Computed values

We ran r²SCAN on BaB2GeO6 in R-3 (+0.75% uniaxial strain along [0001]) (remark: without LO-TO splitting) and found that its highest Γ-point phonon frequency is 1239 cm^-1. We ran r²SCAN on Pb1 Te4 Zn3 in R3m (constrained to the HgZn3Te4 lattice) (remark: without LO-TO splitting) and found that its highest Γ-point phonon frequency is 203 cm^-1. When Cu3 Sb1 Zn2 in P-3m1 is calculated with HSE06 (remark: without LO-TO splitting), the highest Γ-point phonon frequency is 170 cm^-1. When La2AlSi2 in Immm is calculated with PET-OMAD-S (machine-learned potential) (remark: without LO-TO splitting), the highest Γ-point phonon frequency is 311 cm^-1. We ran PBEsol on LiAgMoO4 in I-4 (remark: without LO-TO splitting) and found that its highest Γ-point phonon frequency is 870 cm^-1. We ran PET-MAD-S 1.6 (machine-learned potential) on ZnSnF6 in Fm-3m (remark: without LO-TO splitting) and found that its highest Γ-point phonon frequency is 652 cm^-1. When CdHg3S4 in R3m (at 0.5 GPa) is calculated with PET-MAD-S 1.6 (machine-learned potential) (remark: without LO-TO splitting), the highest Γ-point phonon frequency is 289 cm^-1. When ordered Ni3Sb0.5As0.5 in Cmmm is calculated with PBEsol (remark: without LO-TO splitting), the highest Γ-point phonon frequency is 284 cm^-1. We ran PBEsol on Ni1 O3 Sn1 in R-3 (ε_[11-20] = -0.75%, uniaxial) (remark: without LO-TO splitting) and found that its highest Γ-point phonon frequency is 586 cm^-1. We ran PBEsol on Ba1 S1 Se2 in P-421m (-3% [100] uniaxial strain, lateral dimensions fixed) (remark: without LO-TO splitting) and found that its highest Γ-point phonon frequency is 356 cm^-1. We ran PET-OMAD-S (machine-learned potential) on Ga1 Ir2 Mg1 in P4/mmm (+1.5% equibiaxial strain in (100), other strain components zero) (remark: without LO-TO splitting) and found that its highest Γ-point phonon frequency is 344 cm^-1. We ran PBEsol on Al3 Cu4 Ti1 in P4/mmm (remark: without LO-TO splitting) and found that its highest Γ-point phonon frequency is 337 cm^-1.